Simulation summary

We ran r2SCAN on a Ga atom (neighbours O at 1.87, 1.90 and 2.00 Å; H at 1.58 Å; nearest metal In at 3.05 Å; 1.58 Å from the defect) at an O vacancy holding one H (charge +1; as H on metal; the missing O was bonded to 1 In and 2 Ga; nearest metals Ga at 1.8 Å, In at 2.3 Å, Ga at 2.7 Å, In at 3.6 Å and In at 3.6 Å) in amorphous multicomponent oxide with In, Ga and Zn cations in a mole ratio of 4:1:1 (remark: not checked against measurements; a learned potential made the glass; without the cell's charged background, about 0.2 eV higher per unit of positive charge; with the core hole its sign may differ) and found that its Ga 1s BE shift (initial state only) vs. mean Ga BE of the defect-free film is 0.16 eV and its Ga 1s BE shift (initial state only, same atom, defective minus pristine) is 0.04 eV.
We ran r2SCAN on a Ga atom (bonded to 4 O; 3.67 Å from the defect) at an O vacancy holding one H (charge -1; as H on metal; the missing O was bonded to 3 Ga; nearest metals Ga at 1.4 Å, In at 2.1 Å, Zn at 2.4 Å, Ga at 3.3 Å and Ga at 3.4 Å) in amorphous multicomponent oxide with In, Ga and Zn cations in a mole ratio of 1:3:2 (remark: not checked against measurements; a learned potential made the glass; metals trap two of the electrons, and in HSE06 such forms are almost never as stable as charge +1; without the cell's charged background, about 0.2 eV higher per unit of positive charge; with the core hole its sign may differ) and found that its Ga 1s BE shift (initial state only) vs. mean Ga BE of the defect-free film is 0.18 eV and its Ga 1s BE shift (initial state only, same atom, defective minus pristine) is 0.12 eV.